Crystal	Symmetry	System	Theory	Ionisation energy [eV]
CuGaTeSe	I2<sub>1</sub>2<sub>1</sub>2<sub>1</sub>, No. 24	(110) facet, CuGaSe<sub>2</sub>-terminated, with CuGaTe<sub>2</sub> beneath, from the bulk band edges	DFT-HSE06	5.38